At the PBEsol+DMFT level, RhIrFe2Al4 (#123) (lattice fixed to that of Ti4Fe2IrRh) shows a largest lasting moment of a d shell in the paramagnet of 0.744 μB, a largest instantaneous moment of a d shell of 1.795 μB and a mass enhancement of the quasiparticles of 1.686.
At the PET-OMat-S (machine-learned potential) level, Ga2Al2Cr3 (#65) shows a lowest optical phonon at the zone centre (negative if imaginary) of 57.44 cm⁻¹.
At the PET-MAD-S 1.6 (machine-learned potential) level, ScNa2SbSe2S2 (#10) shows a formation energy of -1.33 eV per atom.
At the PBEsol level, FeMn4Hf5 (#123) (remark: doubtful) shows a magnetocrystalline anisotropy (positive for an easy axis) of -0.024 meV/atom and a magnetocrystalline anisotropy per volume (positive for an easy axis) of -0.260 MJ/m³.
At the HISS level, Ni12CoFe3 (#123) shows a calculated band gap of 0.00 eV.
According to HSE12s, Ag6CaGe2 (#123) (ε_biax = -2% in the (001) plane) (remark: doubtful) has an energy relative to the unstrained cell of 4.517 meV/atom.
According to Stillinger-Weber (force field), Cd8SeS3Te4 (C2) has a shear modulus (Hill average) of 26.37 GPa, a Young's modulus (Hill average) of 67.09 GPa, a Poisson's ratio (Hill average) of 0.272, a longitudinal speed of sound in a polycrystal of 3.885 km/s, a transverse speed of sound in a polycrystal of 2.174 km/s and an elastic Debye temperature of 233.2 K.
According to AM05, TlPd2La2 (#127) (remark: doubtful: it includes the strain energy of another functional's geometry) has a formation energy of -0.73 eV per atom.